Computed values

formula & symmetry & theory & result \\
\hline
orthorhombic SrLaAl2O5F & Cmcm & DFT-r2SCAN & theoretical density 5.72 g/cm³; decomposition energy ΔEd (compound minus competing phases) 75 meV per atom; E_coh 6.34 eV atom⁻¹ \\
Zn3As2Se6 & I-43m & DFT-HSE06 & calculated band gap Eg 2.71 eV \\